Simulation summary

rhombohedral Sc4MgAgGa2 [R-3m, #166] by r²SCAN -> volume 20 Å3/atom
cubic Sr2FeGeO6 [Fm-3m, #225] by HSE -> calculated bandgap Eg for a single spin orientation 2.93 eV
hexagonal Hf5Si4 [P6_3/mcm, #193] by r²SCAN -> distance between the nearest hafnium and silicon atoms 2.60 Å, shortest Hf–Hf distance 2.78 Å
triclinic C8H12Cl4FeN6 [P-1, #2] by r2SCAN+rVV10 -> distance between the nearest nitrogen and hydrogen atoms 1.02 Å, distance between the nearest carbon and hydrogen atoms 1.08 Å, distance between the nearest carbon and nitrogen atoms 1.32 Å, distance between the nearest iron and nitrogen atoms 2.13 Å, distance between the nearest hydrogen and chlorine atoms 2.16 Å, distance between the nearest iron and chlorine atoms 2.43 Å
monoclinic C6H2BrF3 [Pc, #7] by r2SCAN+rVV10 -> effective mass of holes at an angle of 23° to [101] 3.4 m0, effective mass of holes in the b direction 4.7 m0
trigonal ZnPt2O6 [P-31m, #162] by r²SCAN -> shear elastic modulus 53.8 GPa, Young's modulus E 145 GPa, negative ratio of transverse to axial strain 0.35, volumetric mass density 9.29 g/cm^3, inverse volume compressibility 144 GPa, AU 1.7
rhombohedral BaLa2Ni [R-3m, #166] by r²SCAN -> principal EFG component Vzz at the Ba site -2.79 ×10²¹ V/m², EFG asymmetry parameter η at the Ba site 0.00, Ba NQCC (absolute value) 15.9 MHz, highest nuclear quadrupole resonance frequency of barium 7.97 MHz, principal EFG component Vzz at the La site 3.41 ×10²¹ V/m², EFG asymmetry parameter η at the La site 0.00
Ca3GaN3 [P21/c] by r²SCAN -> principal EFG component Vzz at the Ga site 5.78 ×10²¹ V/m², EFG asymmetry parameter η at the Ga site 0.50, Ga NQCC (absolute value) 23.9 MHz, highest nuclear quadrupole resonance frequency of gallium 12.5 MHz